Calculated properties

hexagonal Ca₂CuZnGeAs [P6̄m2, no. 187] | DFT-r2SCAN | energy of formation -0.78 eV per atom
monoclinic Rb₆As₂TeSe₃S₄(011) surface [P2₁/m, no. 11] | DFT-r2SCAN | ionization potential 4.92 eV
monoclinic tantalum iron silicide (Ta₃Fe₂Si) [C2/m, no. 12] | DFT-r2SCAN (remark: the magnetic order is undecided) | largest atomic moment 2.28 μB | magnetisation 0.05 T | size of the spin polarisation at Fermi level 10 % | lead of parallel spins over the best other order -12 meV per magnetic atom
monoclinic manganese vanadium oxide (MnVO₃) [Cc, no. 9] | r²SCAN+U | shear modulus 73 GPa | Young's modulus 189 GPa
rhombohedral calcium zinc cobalt oxide (Ca₃ZnCoO₆) [R3̄c, no. 167], bands: pbesol | DFT-PBEsol | width W of the frontier d bands 3.01 eV | strongest hopping in the frontier d bands 0.109 eV | spread of the frontier d orbitals' levels 2.43 eV
orthorhombic GeS₂ (germanium disulphide) [F222, no. 22] | DFT-r2SCAN | energy of formation -0.35 eV per atom [lab value: GeS2 (phase not stated): formation enthalpy = -125.4 kJ/mol (298 K)]
tetragonal aluminum ruthenium oxide (AlRuO₄) [P4̄2₁m, no. 113] | DFT-HSE06 | calculated least direct gap 1.54 eV
Fe4Mo3O14 [I-42m] | r²SCAN+U, by a search for non-collinear orders | net moment with spins free to turn 4.98 μB per formula unit
orthorhombic barium magnesium sulfide (BaMgS₂) [Pnma, no. 62], ion: Mg, by: vacancy, directions: 1 | r²SCAN+rVV10 (on a learned potential's structures, which DFT didn't relax again where its forces were small, with any size correction from that potential's own relaxations) | migration barrier for Mg by vacancies along the easiest path 1.67 eV
orthorhombic MnV₁₁N₆H₂ [Imm2, no. 44] | r²SCAN+DMFT at 600 K | magnetic ions' share of the states at the poorer edge of the gap by DMFT, taken as 0 if there is no gap or a wide band sets it 0.00 %
Mo2Sb3P2 [P4/mmm] | r²SCAN+rVV10 | net moment 0.00 μB per atom
monoclinic Be₂SiO₄ (beryllium orthosilicate) [Pc, no. 7] | DFT-r2SCAN | net moment 0.00 μB per atom
cubic TiO (titanium(II) oxide) [Pm3̄m, no. 221] | r²SCAN+U | bulk modulus 194 GPa
triclinic bismuth zinc iron telluride (Bi₂ZnFeTe₅) [P1̄, no. 2] | r²SCAN+rVV10 | volume 32.6 Å³ per atom
orthorhombic bismuth nickel oxide (Bi₂NiO₅) [Pbam, no. 55] | r²SCAN+U+rVV10 | net moment 0.00 μB per atom
monoclinic rubidium nitride (RbN) [C2/m, no. 12] | DFT-r2SCAN | energy of formation -0.06 eV per atom
trigonal AlVSeS₃ [P3m1, no. 156] | r²SCAN+rVV10 | energy of formation -0.87 eV per atom
monoclinic BiSb₂S₅ [C2, no. 5] | r²SCAN+rVV10 | energy of formation -0.33 eV per atom
Mg2CoSe3 [Cmc21] | r²SCAN+rVV10 | energy of formation -1.02 eV per atom
tetragonal silver magnesium iodide (Ag₂MgI₄) [I4̄2m, no. 121] | DFT-r2SCAN | net moment 0.00 μB per atom
Ti4SiAs3 [P-6m2] | DFT-r2SCAN | energy of formation -0.90 eV per atom
monoclinic cobalt vanadium tungsten nitride (CoVWN₄) [P2/m, no. 10] | DFT-r2SCAN | net moment 0.00 μB per atom
orthorhombic barium iron arsenide (BaFe₄As₄) [Pmm2, no. 25] | DFT-r2SCAN | calculated band gap 0.00 eV
orthorhombic Zr₂PON [Pnnm, no. 58] | r²SCAN+rVV10 | calculated least direct gap 0.87 eV
Ti2Ni3As4 [Pm] | r²SCAN+rVV10 (remark: the magnetic order is undecided) | net moment 0.01 μB per atom
monoclinic praseodymium zinc tungsten nitride (PrZn₃WN₅) [P2₁, no. 4] | DFT-r2SCAN | volume 14.4 Å³ per atom
orthorhombic barium yttrium sulfide (Ba₂Y₂S₅) [Pbam, no. 55] | DFT-r2SCAN | volume 28.1 Å³ per atom
rhombohedral SrAgGeNbO₆ [R3, no. 146] | DFT-HSE06 | calculated least direct gap 4.26 eV
orthorhombic strontium zinc telluride (SrZnTe₂) [Pnma, no. 62] | DFT-r2SCAN | net moment 0.00 μB per atom
monoclinic CaSn(CO₃)₂ [P2₁/c, no. 14] | DFT-r2SCAN | density 3.40 g/cm³ | energy above competing phases 65 meV/atom | cohesive energy 5.68 eV/atom
monoclinic SnAs₂O₅ [P2/c, no. 13] | r²SCAN+rVV10 | density 5.34 g/cm³ | cohesive energy 4.41 eV/atom
rhombohedral yttrium molybdenum selenide (YMoSe₃) [R32, no. 155] | r²SCAN+rVV10 | energy of formation -1.20 eV per atom